DFT results

[ωB97X-D3(BJ)] gaseous PhNO2⁻, doublet, anion of: nitrobenzene: Hirshfeld spin density on N = 0.24, Hirshfeld spin population of the carbon atom with no attached hydrogen = 0.04, lowest CH group spin population (Hirshfeld) = -0.03, max. Hirshfeld spin population per CH group = 0.15